With DD-RSH-CAM, we obtain for substitutional phosphorus on the selenium site (P_Se) in cristobalite-like germanium(IV) selenide (space group I-42d) a distance between P and its nearest neighbor Ge in the +1 charge state of 2.28 Å, an off-center distance of the P dopant, charge state +1 of 0.90 Å, a distance between P and its nearest neighbor Ge in the 0 charge state of 2.33 Å, an off-center distance of the P dopant, charge state 0 of 0.19 Å, a distance between P and its nearest neighbor Ge in the -1 charge state of 2.24 Å and an off-center distance of the P dopant, charge state -1 of 0.10 Å. With r2SCAN, we obtain for a phosphorus interstitial defect (P_i) in Ge (germanium) a distance between P and its nearest neighbor Ge in the +1 charge state of 2.22 Å, a distance between P and its nearest neighbor Ge in the 0 charge state of 2.21 Å and a distance between P and its nearest neighbor Ge in the -1 charge state of 2.20 Å.